{"formula": "CaHfO₃ with the perovskite structure", "case": "film orientation: (001), biaxial strain: -3%, SG: P21/m", "xc": "PBEsol", "remark": "not checked against measurements", "lowest non-acoustic phonon frequency at the gamma point (20-atom cell, LO-TO splitting omitted) [cm-1]": 75, "highest optic-mode wavenumber at the Brillouin-zone centre (cell of 20 atoms, LO–TO splitting omitted) [cm-1]": 830}